elemental silicon (Si), Co interstitial, S = 1/2 center, net charge 0, point symmetry ~D3d | PBEsol on HSE06 geometries (remark: not HSE06's ground state; another electronic state than HSE06's; not a gapped ground state in this method) | net spin on all the Co atoms 0.41 electrons | net spin on all the Si atoms 0.59 electrons
HfSiO4 (I41/amd), Co on Hf's site, charge -3, spin 1, about C2v symmetry | DD-PBE0 on HSE06 geometries | net spin on all the Co atoms 1.95 electrons | net spin on all the Hf atoms -0.01 electrons | net spin on all the O atoms 0.06 electrons | net spin on all the Si atoms 0.00 electrons
rutile germanium oxide, Co incorporated on the Ge sublattice, charge -2, spin 3/2, about D2h symmetry | HSE06 | net spin on all the Co atoms 2.72 electrons | net spin on all the Ge atoms 0.01 electrons | net spin on all the O atoms 0.27 electrons
monoclinic zirconium oxide, Co incorporated on the Zr sublattice, spin-3/2 center with charge -2 and roughly C1 symmetry | PBEsol on HSE06 geometries | net spin on all the Co atoms 2.60 electrons | net spin on all the O atoms 0.36 electrons | net spin on all the Zr atoms 0.04 electrons